According to DFT-PBEsol, the band of the symmetric C-H stretch of CH2 bonded to C and N (the lower in wavenumber of 2 such; one mode per cell) at the reacting site after the step O-H* + Hf(NEtMe)4 → O-Hf(NEtMe)3* + HNEtMe on dimerized Si(100)-(2×1) slab with one Si–OH and one Si–H bond per dimer (all Si–OH on the same side of the row) (slab model with a cell area of 1.2 nm²) (remark: the product may have lower forms) has an avg. bond length (stretching bonds) of 1.115 Å.

At the rev-vdW-DF2 level, the band of the Mo-N stretch of N bonded to Mo and Si (mixed with the twist of NH2 bonded to two Si; one mode per cell) at the reacting site after the step N-H* + MoCl5 → N-MoCl4* + HCl on (0001) surface of β-Si3N4 bearing 6.0 NH2 and 6.0 NH per square nanometer (slab model with a cell area of 1.5 nm²) (remark: the product may have lower forms) shows an avg. bond length (stretching bonds) of 1.737 Å.

At the rev-vdW-DF2 level, the band of the Si-O stretch of OH bonded to Si (mixed with the motion of the slab's own bonds; the higher in wavenumber of 2 such; one mode per cell) at the reacting site after the step O-H* + SiMe2(NMe2)2 → O-SiMe(NMe2)2* + CH4 on α-cristobalite SiO2(101) with 4.9 single silanols per nm² (1.6 nm² cell) (remark: the product may have lower forms) shows an avg. bond length (stretching bonds) of 1.632 Å.